DFT results

[PBE] TaAsBr, Ge_As in a sheet, 25% Ge-doped: thickness excluding van der Waals radii = 4.215 Å, average bond length at the dopant site (3 nearest neighbors) = 3.100 Å, relative change in area per atom = -8.601 %
[PBE] trigonal WMo3SSe7 [P3m1, no. 156], Cu_i×, 36-atom supercell (remark: doubtful): total spin moment ms of the cell = 0.000 Bohr magnetons, maximum spin magnetic moment on a single atom = 0.000 Bohr magnetons
[LDA] C15 KBi2, K_Bi×, bismuth-rich, 24 atoms/cell (remark: doubtful: it includes the strain energy of another functional's geometry): formation energy = 1.1 eV
[r2SCAN] orthorhombic magnesium germanium nitride [Pna21, no. 33], (100) slab, 13.7-Å-thick slab (remark: doubtful: it includes the strain energy of another functional's geometry): surface energy γ = 1.9 J/m2